First-principles data

| compound | system | functional | remark | result |
|---|---|---|---|---|
| the reaction IrCl3* + SiCl3* → IrCl2* + SiCl4* on Si-terminated IrSi(011) (axes b < a < c) | - | harmonic transition-state theory on rev-vdW-DF2 | this method missed its lab check on barriers; a bond is so stretched that an adsorbate may be little more than its pieces; the barrier may be far too high, as the path may not begin at the reactant's lowest pose; the path may not begin at the reactant's pose; further bonds break past the saddle | log10 of the forward rate constant in site⁻¹ s⁻¹ at 200 °C and unit coverages -4.1; log10 of the forward rate constant in site⁻¹ s⁻¹ at 300 °C and unit coverages -1.2; log10 of the forward rate constant in site⁻¹ s⁻¹ at 400 °C and unit coverages 0.8 |
| SiCl2F* dissociation to SiCl2* and F* on NiSi(010) with mixed Ni/Si termination (indexed with b < a < c) | - | harmonic transition-state theory on optB88-vdW//rev-vdW-DF2 | the same calculation in rev-vdW-DF2 missed its lab check on barriers | log10 of the forward rate constant in s⁻¹ at 200 °C 8.0; log10 of the forward rate constant in s⁻¹ at 300 °C 8.8; log10 of the forward rate constant in s⁻¹ at 400 °C 9.4; log10 of the reverse reaction rate per site in s⁻¹ at unit coverages and 300 °C 4.1 |
| reaction TiCl* + H* → Ti* + HCl* on Si-terminated TiSi(210) (axes b < c < a) | - | harmonic transition-state theory on RPBE//rev-vdW-DF2 | no saddle was found on the path | log10 of the forward rate constant in site⁻¹ s⁻¹ at 200 °C and unit coverages -9.3; log10 of the forward rate constant in site⁻¹ s⁻¹ at 300 °C and unit coverages -5.0; log10 of the forward rate constant in site⁻¹ s⁻¹ at 400 °C and unit coverages -2.0; log10 of the reverse reaction rate per site in s⁻¹ at unit coverages and 300 °C 13.1 |
| reaction CH* → C* + H* on Si-terminated CoSi2(111) | - | harmonic transition-state theory on RPBE//rev-vdW-DF2 | the surface itself rearranges | log10 of the forward rate constant in s⁻¹ at 200 °C 0.7; log10 of the forward rate constant in s⁻¹ at 300 °C 3.0; log10 of the forward rate constant in s⁻¹ at 400 °C 4.6; log10 of the reverse reaction rate per site in s⁻¹ at unit coverages and 300 °C 7.4 |
| elementary step CH3NC(CH3)NC* + O* → CH2NC(CH3)NC* + OH* on Rh(111) | - | harmonic transition-state theory on RPBE//rev-vdW-DF2 | - | log10 of the forward rate constant in site⁻¹ s⁻¹ at 200 °C and unit coverages -1.7; log10 of the forward rate constant in site⁻¹ s⁻¹ at 300 °C and unit coverages 0.7; log10 of the forward rate constant in site⁻¹ s⁻¹ at 400 °C and unit coverages 2.5; log10 of the reverse reaction rate per site in s⁻¹ at unit coverages and 300 °C 3.2 |
| the reaction Ru(EtCp)2* → Ru(cyclo[C(CHCH3)CHCHCHCH])(EtCp)* + H* on Ru(0001) precovered with 5.0 H per nm² | 1.59 nm² cell | harmonic transition-state theory on RPBE//rev-vdW-DF2 | the search may have missed a lower arrangement of the layer; may be too fast, as any rise to the separated fragments isn't counted; the reactant is unbound in this method, so this means little | log10 of the forward rate constant in s⁻¹ at 200 °C 5.4; log10 of the forward rate constant in s⁻¹ at 300 °C 6.7; log10 of the forward rate constant in s⁻¹ at 400 °C 7.7 |
| I abstraction from adsorbed SiI2OC(CH3)(CHC(CH3)(O)), giving SiIOC(CH3)(CHC(CH3)(O))* + I*, on Co/Si-terminated CoSi(100) | - | harmonic transition-state theory on RPBE//rev-vdW-DF2 | an adsorbate has partly split; only an estimate, as no saddle converged | log10 of the forward rate constant in s⁻¹ at 200 °C 11.7; log10 of the forward rate constant in s⁻¹ at 300 °C 11.7; log10 of the forward rate constant in s⁻¹ at 400 °C 11.8 |
| cyclo[C(CHCH3)CHCHCHCH]* → cyclo[C(CHCH2)CHCHCHCH]* + H* on Mo(110) | - | harmonic transition-state theory on RPBE//rev-vdW-DF2 | - | log10 of the forward rate constant in s⁻¹ at 200 °C 10.0; log10 of the forward rate constant in s⁻¹ at 300 °C 10.5; log10 of the forward rate constant in s⁻¹ at 400 °C 10.9; log10 of the reverse reaction rate per site in s⁻¹ at unit coverages and 300 °C 4.3; log10 of the reaction probability per incident gas molecule at 300 °C 0.0 |
| elementary step SiHI2* + * → SiHI* + I* on tetragonal MoSi2(112) with Si termination | - | harmonic transition-state theory on optB88-vdW//rev-vdW-DF2 | the same calculation in rev-vdW-DF2 missed its lab check on barriers | log10 of the forward rate constant in s⁻¹ at 200 °C 10.8; log10 of the forward rate constant in s⁻¹ at 300 °C 11.0; log10 of the forward rate constant in s⁻¹ at 400 °C 11.2; log10 of the reverse reaction rate per site in s⁻¹ at unit coverages and 300 °C 7.4 |
| scission of surface-bound CCC into surface-bound C2 and a carbon adatom on the Si termination of Mo3Si(110) | - | harmonic transition-state theory on optB88-vdW//rev-vdW-DF2 | the same calculation in rev-vdW-DF2 missed its lab check on barriers | log10 of the forward rate constant in s⁻¹ at 200 °C 0.3; log10 of the forward rate constant in s⁻¹ at 300 °C 2.6; log10 of the forward rate constant in s⁻¹ at 400 °C 4.2; log10 of the reverse reaction rate per site in s⁻¹ at unit coverages and 300 °C 5.0 |
| the reaction CH3CH2CHC* → CH3CHCHC* + H* on Co(0001) | - | harmonic transition-state theory on optB88-vdW//rev-vdW-DF2 | the same calculation in rev-vdW-DF2 missed its lab check on barriers | log10 of the forward rate constant in s⁻¹ at 200 °C 4.7; log10 of the forward rate constant in s⁻¹ at 300 °C 6.1; log10 of the forward rate constant in s⁻¹ at 400 °C 7.1; log10 of the reverse reaction rate per site in s⁻¹ at unit coverages and 300 °C 6.5 |
| reaction SiCl* + H* → HCl* + Si* on Si-terminated ZrSi2(021) (axes c < a < b) | - | harmonic transition-state theory on rev-vdW-DF2 | this method missed its lab check on barriers | log10 of the forward rate constant in site⁻¹ s⁻¹ at 200 °C and unit coverages -6.2; log10 of the forward rate constant in site⁻¹ s⁻¹ at 300 °C and unit coverages -2.9; log10 of the forward rate constant in site⁻¹ s⁻¹ at 400 °C and unit coverages -0.5; log10 of the reverse reaction rate per site in s⁻¹ at unit coverages and 300 °C 10.6 |
| reaction Al(CH3CH(CH2)CH3)2(CH3)* → Al(CH3CH(CH2)CH3)(CH3)* + CH3CH(CH2)CH3* on Al-terminated γ-TiAl(110) | - | harmonic transition-state theory on rev-vdW-DF2 | this method missed its lab check on barriers | log10 of the forward rate constant in s⁻¹ at 200 °C 11.8; log10 of the forward rate constant in s⁻¹ at 300 °C 12.1; log10 of the forward rate constant in s⁻¹ at 400 °C 12.2; log10 of the reverse reaction rate per site in s⁻¹ at unit coverages and 300 °C 9.3; log10 of the reaction probability per incident gas molecule at 300 °C 0.0 |
| elementary step SiI3CH3* + * → SiI2CH3* + I* on C54-TiSi2(111) with Si termination | - | harmonic transition-state theory on r2SCAN+rVV10//rev-vdW-DF2 | the same calculation in rev-vdW-DF2 missed its lab check on barriers | log10 of the forward rate constant in s⁻¹ at 200 °C 8.9; log10 of the forward rate constant in s⁻¹ at 300 °C 9.6; log10 of the forward rate constant in s⁻¹ at 400 °C 10.0; log10 of the reverse reaction rate per site in s⁻¹ at unit coverages and 300 °C 0.9; log10 of the reaction probability per incident gas molecule at 300 °C -2.4 |
| the reaction C2H2* → CHC* + H* on Al-terminated θ-CuAl2(001) precovered with 13.7 O per nm² | 1.46 nm² cell | harmonic transition-state theory on rev-vdW-DF2 | this method missed its lab check on clean surfaces' barriers; the surface itself rearranges; the layer rearranges into a lower form than its reference; an adsorbed state may be short-lived; the layer has a lower arrangement that the search missed; counts from the reactant's rearranged layer; may include a further rebuilding of the surface | log10 of the forward rate constant in s⁻¹ at 200 °C -6.9; log10 of the forward rate constant in s⁻¹ at 300 °C -3.3; log10 of the forward rate constant in s⁻¹ at 400 °C -0.8 |
| Nb(CO)_ads → Nb_ads + CO_ads step on the Si-terminated NbSi2(10-12) surface | - | harmonic transition-state theory on rev-vdW-DF2 | this method missed its lab check on barriers; the surface itself rearranges | log10 of the forward rate constant in s⁻¹ at 200 °C 4.8; log10 of the forward rate constant in s⁻¹ at 300 °C 6.4; log10 of the forward rate constant in s⁻¹ at 400 °C 7.5; log10 of the reverse reaction rate per site in s⁻¹ at unit coverages and 300 °C 9.9 |
| WO2(C2H5)Cl(ads) → WO2(C2H4)Cl(ads) + H(ads) on the W(110) surface | - | harmonic transition-state theory on r2SCAN+rVV10//rev-vdW-DF2 | the same calculation in rev-vdW-DF2 missed its lab check on barriers | log10 of the forward rate constant in s⁻¹ at 200 °C 5.0; log10 of the forward rate constant in s⁻¹ at 300 °C 6.3; log10 of the forward rate constant in s⁻¹ at 400 °C 7.2; log10 of the reverse reaction rate per site in s⁻¹ at unit coverages and 300 °C -4.0 |
| reaction TaCp(CO)* → Ta(Cp)* + CO* on N-terminated ε-TaN(10-11) | - | harmonic transition-state theory on r2SCAN+rVV10//rev-vdW-DF2 | the same calculation in rev-vdW-DF2 missed its lab check on barriers; an earlier saddle may be higher | log10 of the forward rate constant in s⁻¹ at 200 °C -2.8; log10 of the forward rate constant in s⁻¹ at 300 °C 0.1; log10 of the forward rate constant in s⁻¹ at 400 °C 2.1; log10 of the reverse reaction rate per site in s⁻¹ at unit coverages and 300 °C 9.5 |
| the reaction AlHCl2* → AlCl2* + H* on Al/Ir-terminated IrAl(110) | - | harmonic transition-state theory on RPBE//rev-vdW-DF2 | a bond is so stretched that an adsorbate may be little more than its pieces | log10 of the forward rate constant in s⁻¹ at 200 °C 11.8; log10 of the forward rate constant in s⁻¹ at 300 °C 12.1; log10 of the forward rate constant in s⁻¹ at 400 °C 12.2 |
| MoO2(NH2)Cl* dissociation to MoO2(NH2)* and Cl* on the Mo/N termination of β-Mo2N(001) | - | harmonic transition-state theory on RPBE//rev-vdW-DF2 | the program warned about an electronic state | log10 of the forward rate constant in s⁻¹ at 200 °C 8.6; log10 of the forward rate constant in s⁻¹ at 300 °C 9.4; log10 of the forward rate constant in s⁻¹ at 400 °C 9.9; log10 of the reverse reaction rate per site in s⁻¹ at unit coverages and 300 °C 12.4 |
| the reaction Sc(CH3CH(CH2)CH3)Cl2* → Sc(CH3C(CH2)CH3)Cl2* + H* on Al/Sc-terminated Al3Sc(111) | - | harmonic transition-state theory on r2SCAN+rVV10//rev-vdW-DF2 | the same calculation in rev-vdW-DF2 missed its lab check on barriers; the barrier may be too low, as DFT didn't follow the whole path | log10 of the forward rate constant in s⁻¹ at 200 °C 8.2; log10 of the forward rate constant in s⁻¹ at 300 °C 9.0; log10 of the forward rate constant in s⁻¹ at 400 °C 9.6; log10 of the reverse reaction rate per site in s⁻¹ at unit coverages and 300 °C 6.3 |
| elementary step Al(C2H5)F2* → Al(C2H5)F* + F* at the Al/Co-terminated (110) surface of CoAl | - | harmonic transition-state theory on rev-vdW-DF2 | this method missed its lab check on barriers | log10 of the forward rate constant in s⁻¹ at 200 °C 6.8; log10 of the forward rate constant in s⁻¹ at 300 °C 7.9; log10 of the forward rate constant in s⁻¹ at 400 °C 8.7; log10 of the reverse reaction rate per site in s⁻¹ at unit coverages and 300 °C 11.8; log10 of the reaction probability per incident gas molecule at 300 °C 0.0 |
| the reaction (Cp)* → CHCHCHCHCH* on Si-terminated NiSi2(111) | - | harmonic transition-state theory on r2SCAN+rVV10//rev-vdW-DF2 | the same calculation in rev-vdW-DF2 missed its lab check on barriers | log10 of the forward rate constant in s⁻¹ at 200 °C -4.4; log10 of the forward rate constant in s⁻¹ at 300 °C -1.5; log10 of the forward rate constant in s⁻¹ at 400 °C 0.5; log10(k_−1/s⁻¹), reverse step, T = 300 °C 1.6 |
| reaction RhCp(CO)2* → Rh(cyclo[CCHCHCHCH])(CO)2* + H* on Si-terminated MnP-type RhSi(011) (axes b < a < c) | - | harmonic transition-state theory on r2SCAN+rVV10//rev-vdW-DF2 | the same calculation in rev-vdW-DF2 missed its lab check on barriers | log10 of the forward rate constant in s⁻¹ at 200 °C -2.1; log10 of the forward rate constant in s⁻¹ at 300 °C 0.5; log10 of the forward rate constant in s⁻¹ at 400 °C 2.3; log10 of the reverse reaction rate per site in s⁻¹ at unit coverages and 300 °C -4.3; log10 of the reaction probability per incident gas molecule at 300 °C 0.0 |
| the reaction Ru(CH3C(CH2)C(CH2)CH2)(CO)3* → Ru(CO)3* + CH3C(CH2)C(CH2)CH2* on Ru/Si-terminated CsCl-type RuSi(110) | - | harmonic transition-state theory on optB88-vdW//rev-vdW-DF2 | the same calculation in rev-vdW-DF2 missed its lab check on barriers | log10 of the forward rate constant in s⁻¹ at 200 °C 6.9; log10 of the forward rate constant in s⁻¹ at 300 °C 8.1; log10 of the forward rate constant in s⁻¹ at 400 °C 9.0; log10 of the reverse reaction rate per site in s⁻¹ at unit coverages and 300 °C 6.4 |
| the reaction HfI2* + H* → HfI* + HI* on Si-terminated HfSi(210) (axes b < c < a) | - | harmonic transition-state theory on rev-vdW-DF2 | this method missed its lab check on barriers; the saddle is only one stage's, and another may be higher; DFT didn't follow the whole path | log10 of the forward rate constant in site⁻¹ s⁻¹ at 200 °C and unit coverages -15.7; log10 of the forward rate constant in site⁻¹ s⁻¹ at 300 °C and unit coverages -10.7; log10 of the forward rate constant in site⁻¹ s⁻¹ at 400 °C and unit coverages -7.2; log10 of the reverse reaction rate per site in s⁻¹ at unit coverages and 300 °C 9.0 |
| SiH2Cl2(ads) → SiHCl2(ads) + H(ads) on the Cu(111) surface | - | harmonic transition-state theory on RPBE//rev-vdW-DF2 | the reactant is unbound in this method, so this means little | log10 of the forward rate constant in s⁻¹ at 200 °C 12.9; log10 of the forward rate constant in s⁻¹ at 300 °C 13.0; log10 of the forward rate constant in s⁻¹ at 400 °C 13.0 |
| dissociation of adsorbed SiHBr3 into SiBr3* and H* on Si-terminated TaSi2(10-12) | - | harmonic transition-state theory on rev-vdW-DF2 | this method missed its lab check on barriers; the saddle is mainly another motion than the bond's breaking | log10 of the forward rate constant in s⁻¹ at 200 °C 11.7; log10 of the forward rate constant in s⁻¹ at 300 °C 11.8; log10 of the forward rate constant in s⁻¹ at 400 °C 11.9; log10 of the reverse reaction rate per site in s⁻¹ at unit coverages and 300 °C 2.8; log10 of the reaction probability per incident gas molecule at 300 °C -1.1 |
| reaction cyclo[CH2CH2CHCHCH]* → CpH* + H* on Ni-terminated δ-Ni2Si(100) (axes b < a < c) | - | harmonic transition-state theory on RPBE//rev-vdW-DF2 | - | log10 of the forward rate constant in s⁻¹ at 200 °C 11.0; log10 of the forward rate constant in s⁻¹ at 300 °C 11.3; log10 of the forward rate constant in s⁻¹ at 400 °C 11.5; log10 of the reverse reaction rate per site in s⁻¹ at unit coverages and 300 °C 8.5 |
| dissociation of adsorbed Ta(CH3)Cl into Ta(CH3)* and Cl* on Al-terminated Al3Ta(110) | - | harmonic transition-state theory on r2SCAN+rVV10//rev-vdW-DF2 | the same calculation in rev-vdW-DF2 missed its lab check on barriers | log10 of the forward rate constant in s⁻¹ at 200 °C 3.2; log10 of the forward rate constant in s⁻¹ at 300 °C 4.8; log10 of the forward rate constant in s⁻¹ at 400 °C 6.0; log10 of the reverse reaction rate per site in s⁻¹ at unit coverages and 300 °C 11.4 |
| the reaction cyclo[C(CC)CCHCHCH]* → CCHCHCHCCC* on Al/Ni-terminated NiAl(110) | - | harmonic transition-state theory on r2SCAN+rVV10//rev-vdW-DF2 | the same calculation in rev-vdW-DF2 missed its lab check on barriers | log10 of the forward rate constant in s⁻¹ at 200 °C -2.0; log10 of the forward rate constant in s⁻¹ at 300 °C 0.7; log10 of the forward rate constant in s⁻¹ at 400 °C 2.6; log10(k_−1/s⁻¹), reverse step, T = 300 °C 5.3 |
| the reaction cod* → cyclo[CH2CH2CHCHCH2CHCHCH]* + H* on Si-terminated PtSi(011) (axes b < a < c) | cod: 1,5-cyclooctadiene | harmonic transition-state theory on rev-vdW-DF2 | this method missed its lab check on barriers | log10 of the forward rate constant in s⁻¹ at 200 °C 2.1; log10 of the forward rate constant in s⁻¹ at 300 °C 3.9; log10 of the forward rate constant in s⁻¹ at 400 °C 5.1; log10 of the reaction probability per incident gas molecule at 300 °C 0.0 |